Q: What does PBEsol give for BaAl2Ti2O8 (space group P-3) (remark: without LO-TO splitting)?
A: The highest zone-center phonon frequency is 998 cm⁻¹.

Q: What does PET-OMat-S (machine-learned potential) give for Fe substituting for Ir in Mo6IrPt (space group Pm-3) (1 in 4)?
A: The substitution energy is 0.90 eV.

Task: estimate the mBEEF result for the (100) surface of CsSbF4 (space group C2) (15.1 Å film).
Answer: electron affinity 2.36 eV

Q: What does PET-OMAD-S (machine-learned potential) give for a neutral copper-site vacancy (VCu) in YCuSi (space group Pmmm) (24-atom supercell, elemental reference states)?
A: The formation energy is 1.23 eV.

Task: estimate the r2SCAN result for a neutral Si-on-Mg antisite in MgRuCoSi (space group F-43m) (32-atom cell).
Answer: mean outward shift of the defect site's first shell of neighbours -0.098 Å and largest shift of a host atom 0.105 Å

Q: What does r²SCAN-L give for the (001) surface plane of TiAs (space group P213) (12.5 Å thick layer)?
A: The work function is 4.25 eV.

Q: What does HSE06 give for the (110) surface plane of Sc2RuCo (space group Fm-3m) (4.4 Å thick layer)?
A: The net magnetic moment is 0.39 μB per atom.

Task: estimate the MS-PBEl result for TaIrNiZn (space group I-4m2).
Answer: density of states within about 0.4 eV of the Fermi level 0.476 states/eV per atom